First-principles data

The band of the O-H stretch of OH bonded to two Hf (one mode per cell) at the reacting site before the step O-H* + O-HfCl3* → (O)2HfCl2* + HCl (earlier: HfCl4 binds at O-H and loses Cl as HCl; one surface proton had also moved) on hydroxylated monoclinic HfO2(001), with 7.6 bridging OH per nm² (1.1 nm² cell) was studied in rev-vdW-DF2, where its mean bond length ⟨r⟩ of the stretching bonds equals 0.971 Å.
Within PBEsol on HSE06 geometries, a Ga_Al-Cu_i pair in alpha-Al2O3 (charge 0, spin 1/2, about C3 symmetry, nucleus: O with 4 Al at 1.81 to 1.99 Å, 4.33 Å from the atom with the most spin, mean of 3 alike) (remark: this charge is never the stable one) is found to have an isotropic hyperfine parameter a for ¹⁷O of -10.1 MHz, a uniaxial hyperfine constant b of the oxygen-17 nucleus (A∥ = a + 2b) of -0.79 MHz and a net unpaired spin inside the atomic Voronoi polyhedron of 0.006 electrons.